Formula; System; Functional; Remark; Log10 of the uptake rate on Co(0001) over that on HfO2 (250 °C)
bare cobalt(0001) versus amorphous HfO2, OH coverage 6.7 nm⁻²; "initial uptake of MoO2Cl2 after the inhibitor (dimethylamino)trimethylsilane (100 Pa; a full layer wherever it stays), precursor gas at 10 Pa"; transition-state theory on rev-vdW-DF2//r2SCAN+rVV10 (no better than guessing on published processes); "this method missed its lab check on sticking probabilities; first steps on ideal surfaces, not a film's selectivity; one patch of a glass that a learned potential made; this approach missed its lab check on selectivity; uptake on Co(0001) is rough"; 5.0